First-principles data

Q: What does DFT (r2SCAN) give for SrLaAlGeO6 in F-43m?
A: The ρ_calc is 6.40 g/cm3, the signed distance to the hull of all other phases (positive above) is 30 meV/atom and the cohesive energy Ec is 6.07 eV/atom.

Q: What does DFT (r2SCAN) give for Ba3CeRuO6 in R-3c?
A: The ρ_calc is 6.91 g/cm3, the signed distance to the hull of all other phases (positive above) is 65 meV/atom and the cohesive energy Ec is 5.77 eV/atom.

Task: estimate the DFT-LDA result for Li2BaGaAlO2N2 in P2/m.
Answer: ρ_calc 4.91 g/cm3 and signed distance to the hull of all other phases (positive above) 34 meV/atom

Q: What does DFT (r2SCAN) give for In2SnS4 in Fd-3m?
A: The ρ_calc is 4.40 g/cm3, the signed distance to the hull of all other phases (positive above) is 106 meV/atom and the cohesive energy Ec is 3.42 eV/atom.
In experiments on In11Sn5.5S22 (alloy), the density is 4.99 g/cm³ (single crystal, monoclinic, a = 1563.6 pm cell, X-ray).

Task: estimate the DFT (r2SCAN) result for hafnium oxide in C2/m.
Answer: ρ_calc 8.94 g/cm3, signed distance to the hull of all other phases (positive above) 81 meV/atom and cohesive energy Ec 7.74 eV/atom
Experiment gives HfO2 (phase not stated) a density of 10.108 g/cm³ (X-ray diffraction) and a cohesive energy of 7.98 eV per atom (atomization enthalpy at 298 K, from measured heats, thermochemical cycle).

Q: What does DFT (r2SCAN) give for LaRu2RhB2 in Cmmm?
A: The ρ_calc is 9.51 g/cm3, the signed distance to the hull of all other phases (positive above) is 28 meV/atom, the cohesive energy Ec is 6.29 eV/atom and the N(EF) is 0.47 per eV per atom.

Task: estimate the r²SCAN+rVV10 result for hafnium oxysulfide in R-3m.
Answer: ρ_calc 7.61 g/cm3, signed distance to the hull of all other phases (positive above) 70 meV/atom and cohesive energy Ec 6.99 eV/atom

Task: estimate the DFT (r2SCAN) result for BeGa2O4 in R-3.
Answer: ρ_calc 4.53 g/cm3, signed distance to the hull of all other phases (positive above) 14 meV/atom and cohesive energy Ec 5.30 eV/atom

Task: estimate the r²SCAN+D4 result for Hf4N3F2 in P-3m1.
Answer: ρ_calc 11.86 g/cm3, signed distance to the hull of all other phases (positive above) 228 meV/atom and N(EF) 0.28 per eV per atom

Q: What does rev-vdW-DF2 give for Y3Ge2C12 in P-3m1?
A: The ρ_calc is 4.15 g/cm3, the signed distance to the hull of all other phases (positive above) is 20 meV/atom and the N(EF) is 0.14 per eV per atom.

Q: What does DFT (r2SCAN) give for NaSn2S4 in R-3m?
A: The ρ_calc is 4.00 g/cm3, the signed distance to the hull of all other phases (positive above) is 71 meV/atom, the cohesive energy Ec is 3.43 eV/atom and the N(EF) is 0.33 per eV per atom.

Task: estimate the DFT (r2SCAN) result for copper molybdate in Cm.
Answer: ρ_calc 4.04 g/cm3, signed distance to the hull of all other phases (positive above) 93 meV/atom and cohesive energy Ec 5.04 eV/atom